First-principles data

Fe6SiB2 (Immm) by r²SCAN => mass density 7.11 g cm⁻³, signed distance to the hull of all other phases (positive above) 73 meV atom⁻¹, cohesion energy 5.19 eV/atom, electronic density of states at the Fermi level N(EF) 0.62 per eV per atom
Li4BiInO6 (lithium bismuth indium oxide) (C2) by r²SCAN => mass density 5.91 g cm⁻³, signed distance to the hull of all other phases (positive above) -2 meV atom⁻¹, cohesion energy 4.09 eV/atom
intermetallic Rh13Pt3 (Amm2) by r²SCAN => mass density 14.25 g cm⁻³, signed distance to the hull of all other phases (positive above) 3 meV atom⁻¹, cohesion energy 5.50 eV/atom, electronic density of states at the Fermi level N(EF) 1.32 per eV per atom
BaZnAsF (P4/nmm) by r²SCAN => mass density 5.75 g cm⁻³, signed distance to the hull of all other phases (positive above) -25 meV atom⁻¹, cohesion energy 3.93 eV/atom
Dy3TaO7 (C2221) by r2SCAN0 => mass density 9.00 g cm⁻³, signed distance to the hull of all other phases (positive above) -15 meV atom⁻¹
Th2Co6B (thorium cobalt boride) (Fm-3m) by r²SCAN => mass density 11.29 g cm⁻³, signed distance to the hull of all other phases (positive above) 119 meV atom⁻¹, cohesion energy 5.24 eV/atom, electronic density of states at the Fermi level N(EF) 0.35 per eV per atom
BiNiO3 (bismuth nickelate) (P-1) by r2SCAN+U => mass density 8.87 g cm⁻³, signed distance to the hull of all other phases (positive above) 26 meV atom⁻¹
intermetallic LaAl (Cmcm) by r²SCAN => mass density 5.19 g cm⁻³, signed distance to the hull of all other phases (positive above) -20 meV atom⁻¹, cohesion energy 4.23 eV/atom, electronic density of states at the Fermi level N(EF) 0.35 per eV per atom; vs expt.: density 5.145 g/cm³ (X-ray density)
ZnNiMnO4 (zinc nickel manganese oxide) (Imma) by r2SCAN+U => mass density 5.67 g cm⁻³, signed distance to the hull of all other phases (positive above) 20 meV atom⁻¹
SmTmO3 (Pnma) by r2SCAN+rVV10 => mass density 8.76 g cm⁻³, signed distance to the hull of all other phases (positive above) 22 meV atom⁻¹
Ca2ZnO3 (calcium zinc oxide) (Cmc21) by r²SCAN => mass density 3.65 g cm⁻³, signed distance to the hull of all other phases (positive above) 99 meV atom⁻¹, cohesion energy 4.94 eV/atom
LaRhAuGe2 (P4/nmm) by r²SCAN => mass density 9.81 g cm⁻³, signed distance to the hull of all other phases (positive above) -16 meV atom⁻¹, cohesion energy 4.93 eV/atom, electronic density of states at the Fermi level N(EF) 0.47 per eV per atom
PtSi (P213) by r²SCAN => mass density 12.35 g cm⁻³, signed distance to the hull of all other phases (positive above) 237 meV atom⁻¹, cohesion energy 5.63 eV/atom, electronic density of states at the Fermi level N(EF) 0.11 per eV per atom; vs expt.: PtSi (MnP type, Pnma): density 12.4 g/cm³
Sr5Ag2O8 (strontium silver oxide) (Immm) by r²SCAN => mass density 5.35 g cm⁻³, signed distance to the hull of all other phases (positive above) 30 meV atom⁻¹, cohesion energy 4.59 eV/atom
KYCu2P2 (potassium yttrium copper phosphide) (P-3m1) by r2SCAN+rVV10 => mass density 4.44 g cm⁻³, signed distance to the hull of all other phases (positive above) -23 meV atom⁻¹, cohesion energy 4.30 eV/atom, electronic density of states at the Fermi level N(EF) 0.17 per eV per atom
NdZnGa3 (I4mm) by r²SCAN => mass density 7.26 g cm⁻³, signed distance to the hull of all other phases (positive above) 11 meV atom⁻¹, electronic density of states at the Fermi level N(EF) 0.17 per eV per atom
intermetallic Zr3Ag4Zn2 (Cccm) by r2SCAN+rVV10 => mass density 8.74 g cm⁻³, signed distance to the hull of all other phases (positive above) 22 meV atom⁻¹, cohesion energy 3.94 eV/atom, electronic density of states at the Fermi level N(EF) 0.33 per eV per atom
SnSe (tin(II) selenide) (R3m) by r2SCAN+rVV10 => mass density 6.07 g cm⁻³, signed distance to the hull of all other phases (positive above) 40 meV atom⁻¹, cohesion energy 3.52 eV/atom; vs expt.: SnSe (Pnma): cohesive energy 619 kJ/mol, or 3.21 eV per atom (heats of formation); SnSe (orthorhombic, Pnma): density 6.174 g/cm³
intermetallic MgMn6Sn6 (P6/mmm) by r²SCAN => mass density 7.14 g cm⁻³, signed distance to the hull of all other phases (positive above) 25 meV atom⁻¹, cohesion energy 3.18 eV/atom, electronic density of states at the Fermi level N(EF) 0.41 per eV per atom
LaNi5In (P63/mmc) by r²SCAN => mass density 8.75 g cm⁻³, signed distance to the hull of all other phases (positive above) 0 meV atom⁻¹, cohesion energy 4.49 eV/atom, electronic density of states at the Fermi level N(EF) 0.80 per eV per atom
Zr2Ge3Si (Pmma) by r²SCAN => mass density 6.63 g cm⁻³, signed distance to the hull of all other phases (positive above) 17 meV atom⁻¹, cohesion energy 5.24 eV/atom, electronic density of states at the Fermi level N(EF) 0.24 per eV per atom
MnPtO4 (manganese platinum oxide) (I41md) by r²SCAN => mass density 8.65 g cm⁻³, signed distance to the hull of all other phases (positive above) 21 meV atom⁻¹, cohesion energy 4.65 eV/atom
CrZrO4 (chromium zirconium oxide) (I41/amd) by r2SCAN+U => mass density 5.82 g cm⁻³, signed distance to the hull of all other phases (positive above) 263 meV atom⁻¹
Na2N2F (R-3m) by r2SCAN+rVV10 => mass density 2.45 g cm⁻³, signed distance to the hull of all other phases (positive above) 23 meV atom⁻¹, cohesion energy 3.84 eV/atom, electronic density of states at the Fermi level N(EF) 0.32 per eV per atom